Calculations on a complex of Zr-site Nb and an interstitial F atom (Nb_Zr–F_i) in monoclinic ZrO2 (P2_1/c) (charge -2, spin 1, about C1 symmetry, nucleus: Zr with 7 O at 2.08 to 2.25 Å, 3.51 Å from the atom with the most spin) with HSE06 (remark: not checked against measurements) yield a quadrupole interaction constant eQV_zz/h for zirconium-91 of -17.2 MHz and an EFG asymmetry parameter η of 0.73.
With PBEsol on HSE06 geometries, we obtain for a complex of Hf-site Sc and Hf-site W (Sc_Hf–W_Hf) in ordered Hf0.5Zr0.5O2 (Pc) (polar orthorhombic phase, Hf and Zr in alternate (001) planes, charge 0, spin 1/2, about C1 symmetry, nucleus: Zr with 7 O at 2.03 to 2.27 Å, 3.41 Å from the atom with the most spin) (remark: not checked against measurements) a quadrupole interaction constant eQV_zz/h for zirconium-91 of -24.9 MHz.